Na4Sr(CN2)3 (Im-3m), (310) surface
functional: r²SCAN
remark: may be polar
surface energy: 0.7 J m⁻²

NiCuAl2 intermetallic (Fm-3m), (211) surface, no spin
functional: r²SCAN
surface energy: 1.8 J m⁻²

Y2GaPb5 intermetallic (P4/mmm)
functional: r²SCAN
formation energy from the elements: -0.4 eV atom⁻¹

Bi3NbO7 (P-1), (010) surface
functional: r²SCAN
surface energy: 0.7 J m⁻²

Cu7Be6 intermetallic (P4/m)
functional: r²SCAN
bulk modulus B_0: 156 GPa

TiTaB2 (titanium tantalum boride) (P21/m), (111) surface
functional: r²SCAN
work function Φ: 4.8 eV

Mg3GaN (Pm-3m)
functional: r²SCAN
ρ: 3.37 g/cm3
energy above the lowest-energy combination of other phases: 91 meV per atom
cohesion energy: 3.00 eV atom⁻¹
DOS at the Fermi level: 0.27 per eV per atom

HgZn2AsI3 (Pmm2)
functional: r2SCAN+rVV10
bulk modulus B_0: 24 GPa

BaPd5Sb4 (barium palladium antimonide) (I-4)
functional: PBEsol
formation energy from the elements: -0.5 eV atom⁻¹

Pr2NiAs2 (P63/mmc)
functional: r²SCAN
ħω_p (r²SCAN): 2.06 eV
ρ(300 K) for 8 nm × 8 nm wire from r2SCAN: 88.3 μΩ-cm
ρ_ph(77 K) from Ziman's formula with r2SCAN: 9.65 μΩ-cm
Drude scattering time τ at 300 K: 20.2 fs
phonon-limited temperature coefficient of resistivity α (r2SCAN, 300 K): 0.357 % per K
resistivity anisotropy ρ_max/ρ_min (r2SCAN): 2.02

ReIrB2 (rhenium iridium boride) (Imm2)
functional: r²SCAN
ρ: 15.77 g/cm3
energy above the lowest-energy combination of other phases: 100 meV per atom
cohesion energy: 7.04 eV atom⁻¹
DOS at the Fermi level: 0.50 per eV per atom

TaMo3 intermetallic (P4/nmm), (104) surface
functional: r²SCAN
work function Φ: 4.5 eV